Computed values

We ran r2SCAN on RuNiAl2 [P4/mmm] ((100) biaxial strain, ε = +1%) and found that its lattice constant c is 3.042 Å, its density is 7.005 g/cm³, its mean distance to the nearest neighbour is 2.532 Å, its shortest distance from Ni to its first shell of neighbours is 2.532 Å, its longest distance from Ni to its first shell of neighbours is 2.558 Å and its strain normal to the (100) plane is -0.627 %.

We ran r²SCAN+rVV10 on SnZnGe2O6 [R3] and found that its formation energy is -1.72 eV per atom.

When In2B2NAs3 [Amm2] (under an applied pressure of 3 GPa) is calculated with HSE06, the computed band gap is 0.00 eV.

We ran rVV10 on C18H10F3NO6S4 [P-1] (at 1 GPa) and found that its computed smallest direct gap is 0.911 eV.

When HgMnCl6 [C2/m] is calculated with PBEsol+DMFT, the largest lasting moment of a d shell in the paramagnet is 3.234 μB and the largest instantaneous moment of a d shell is 3.445 μB.

We ran HSE06 on Ni8CuAg [P4/m] (remark: doubtful: it includes the strain energy of another functional's geometry) and found that its formation energy is 0.09 eV per atom.

We ran rSCAN on ordered Hg0.375Mg0.625S0.875Se0.125 [P3m1] ((0001) biaxial strain, ε = -2%) and found that its hole mass (harmonic mean over directions) is 0.507 m_e.

When NaCl-type lutetium bismuthide ([001] axis strained uniaxially by -1%) is calculated with rev-vdW-DF2 (remark: doubtful: the pseudopotential, basis or grid may have caused an error; without LO-TO splitting), the highest zone-center phonon is 129 cm⁻¹.

When C6H10O6 [C2] (under an applied pressure of 4 GPa) is calculated with GW (G0W0@HSE06), the computed smallest direct gap is 8.100 eV.

When Li2PbGeS3Se [Cmc21] (Cm atomic arrangement with 39% mixed pairs) is calculated with WC, the hole mass (harmonic mean over directions) is 0.640 m_e.

We ran HSE12s on In8Al2P8BiSb [Pm] ((010) biaxial strain, ε = -1%) and found that its computed smallest direct gap is 0.594 eV.

When ordered Sr0.5Ca0.5N2 [C2] (under an applied pressure of 6 GPa) is calculated with r2SCAN, the density of states within about 0.2 eV of the Fermi level is 0.403 states/eV per atom.